DFT results

MACE-MPA-0 (machine-learned potential) predicts that HfTiN2 (space group P-6m2, No. 187) (-2% biaxial strain in the (11-20) plane) has an energy relative to the unstrained cell of 15.95 meV/atom and a mean in-plane stress, positive in tension of -12.41 GPa. PBEsol predicts that ScGaB2N4 (space group Amm2, No. 38) (+1% uniaxial strain along [010], other dimensions held) has an energy relative to the unstrained cell of 0.985 meV/atom and a uniaxial stress, positive in tension of 3.913 GPa.